| Compound | Symmetry | Theory | ΔHf [eV atom⁻¹] |
|---|---|---|---|
| LaMg9Ga3 | C2/m | r²SCAN | -0.19 |
| Bi2CuIrO6 | P21/c | r²SCAN | -1.00 |
| ScCd3 | P63/mmc | r²SCAN | -0.24 |
| Sc2ZnGa9 | P4/mmm | r²SCAN | -0.26 |
| Mg2FeSbO6 | P21/m | r²SCAN+U | -2.19 |
| Hf3NbIn2 | Cmmm | r²SCAN | -0.21 |
| Tm2Zn17 | R-3m | r²SCAN | -0.26 |
| Nb5H4 | I4/m | r²SCAN | -0.24 |
| Ba2AuScO4 | P4/mmm | r²SCAN | -2.76 |
| BaCo4Sb2O12 | I4/m | r²SCAN+U | -1.67 |
| VCrRu | P3m1 | r²SCAN | -0.15 |
| CrPd9Bi2 | P4/mmm | r²SCAN | -0.20 |
| Mg2PdZn2 | C2/c | r²SCAN | -0.34 |
| ordered LaPd2Sn1.5Si0.5 | P-4m2 | r²SCAN | -0.84 |
| AcTc2O8Br | C2/m | r²SCAN | -1.98 |
| K2BaBe2F8 | R-3m | r²SCAN | -3.61 |
| NaDySe2 | R-3m | r²SCAN+rVV10 | -2.00 |
| V3RuRh2 | Cmmm | r²SCAN | -0.33 |
| YPd2Sn | Fm-3m | r²SCAN | -0.89 |
| C16H22Cl2N2O6PdS2 | P-1 | r²SCAN+rVV10 | -0.34 |
| Ag2HgTeBr2 | Cmc21 | r²SCAN+rVV10 | -0.34 |
| CrCuAl2 | P4/mmm | r²SCAN | -0.18 |
| Y2Ni3Al9 | C2/c | r²SCAN | -0.59 |
| Ce6PuMg2 | C2/m | r²SCAN | -0.08 |
| CaGa3CmO7 | P21 | r²SCAN | -2.61 |
| LaY4S5 | Immm | r²SCAN | -2.28 |
| Hf2ZrGa4 | I4/mmm | r²SCAN | -0.51 |
| NaNpO2(OH)2 | P212121 | r²SCAN+U | -2.25 |
| Rb7Au5O2 | Immm | r²SCAN | -0.66 |
| KRuAsO6 | P312 | r²SCAN | -1.26 |
| Y2BiSb | I41/amd | r²SCAN+rVV10 | -1.27 |
| RbCeHgTe3 | Cmcm | r²SCAN+rVV10 | -1.19 |